Calculations on an O atom (neighbours In at 2.04 Å (which has 3 O), In at 2.07 Å (5 O), In at 2.10 Å (6 O); 2.98 Å from the defect) at an O vacancy holding one H (charge 0; as H on metal; the missing O was bonded to 1 In and 2 Ga; nearest metals In at 1.6 Å, Ga at 2.0 Å, Ga at 2.7 Å, Ga at 3.5 Å and In at 3.7 Å) in amorphous oxide of In and Ga in the atomic ratio 1:1 with DFT-r2SCAN (remark: not checked against measurements; a learned potential made the glass; this form is never the stable one in HSE06) yield an isotropic ¹⁷O hyperfine coupling of -38.1 MHz, a principal ¹⁷O hyperfine value (smallest in size) of -25.4 MHz, a principal ¹⁷O hyperfine value (middle in size) of -25.9 MHz and a principal ¹⁷O hyperfine value (largest in size) of -63.0 MHz.
Calculations on the reaction Ru(PhEt)(Et-chd) → Ru(PhEt)* + Et-chd* (Ru(PhEt)(Et-chd) = (1-ethyl-1,4-cyclohexadiene)(ethylbenzene)ruthenium) at a full inhibitor layer of butylphosphonic acid (bound by BuPO3H2 → PC4H10O3* + ½ H2; 5.7 per nm²), less one molecule per cell, on Ru(0001) (clean surface) (lateral cell area 1.57 nm², under 10 Pa of gas) with transition-state theory on rev-vdW-DF2//r²SCAN+rVV10 (remark: not checked against measurements; from a constrained structure, not a true saddle; its electronic state is in doubt; the final products' energy is unknown; the inhibitors move aside, over an unknown barrier; the reference layer relaxed to a lower form; with estimated vibrations) yield a log10 of the net rate per site in s⁻¹, ignoring competing reactions (150 °C) of -88.2, a log10 of the net rate per site in s⁻¹, ignoring competing reactions (250 °C) of -71.4 and a log10 of the net rate per site in s⁻¹, ignoring competing reactions (350 °C) of -59.9.
Calculations on MnCl$_2$⁺ formation from gas-phase MnOCl$_2$ (e⁻ + MnOCl$_2$ → MnCl$_2$⁺ + O + 2e⁻) with r²SCAN-D4//ωB97X-D3(BJ) (remark: not checked against measurements) yield a thermochemical threshold energy at 0 K of 13.53 eV.
With r²SCAN-D4//ωB97X-D3(BJ), we obtain for the gas-phase reaction MoH2Cp2 + Si(OH)2(OSiH3)2 → MoH(OSi(OH)(OSiH3)2)Cp2 + H2 (second reactant: a molecular model of a geminal silanol; surface modeled: silica) (remark: not checked against measurements) an activation enthalpy at 298 K (from separated reactants, singlet path) of 142.2 kJ/mol.
Calculations on the aqueous cleavage of the Si-N bond of SiF3-N(SiH3)2 (a cluster model of silicon nitride) by water (helped by H2SO4) (3 further explicit waters, etchant at 1 mol/L, its parts already together, associative path) with LC-ωPBE-D3(BJ)/SMD//B3LYP-D4 (remark: this method missed its lab check; the change with temperature is unreliable; ωB97M-V's Si-N barriers are far below those from measured etch rates) yield a log10 of the Eyring rate per bond in s⁻¹ (80 °C, 1 mol/L of preassociated etchant) of 4.6 and a log10 of the Eyring rate per bond in s⁻¹ (160 °C, 1 mol/L of preassociated etchant) of 4.3.
Calculations on the gas-phase EI fragmentation pathway SnBr$_3$I + e⁻ → SnBr$_2$I + Br⁺ + 2e⁻ with ωB97M-V//ωB97X-D3(BJ) (remark: not checked against measurements) yield a thermochemical threshold energy at 0 K of 14.56 eV.
Calculations on gaseous MoO2(NMe2)2 (name: bis(dimethylamido)dioxomolybdenum) with ωB97X-D3(BJ) yield a Mo-O distance (center to ligand) of 1.687 Å, a Mo-N distance (center to ligand) of 1.926 Å, a N-Mo-N angle of 109 degrees, a N-Mo-O angle of 108 degrees and a O-Mo-O angle of 116 degrees.
Calculations on [Fe(H$_2$O)$_6$]²⁺(aq) + NH$_2$OH(aq) ⇌ [Fe(NH$_2$OH)(H$_2$O)$_5$]²⁺(aq) + H$_2$O (ligand, in any protonation state: hydroxylamine) with ωB97M-V/SMD//B3LYP-D4 with 12 explicit outer waters (remark: this method missed its lab check; the method's mean absolute error on like measurements is 1.8 log units) yield a log10 of the binding constant at 25 °C of 4.9 and a standard Gibbs energy of reaction at 25 °C of -27.9 kJ/mol.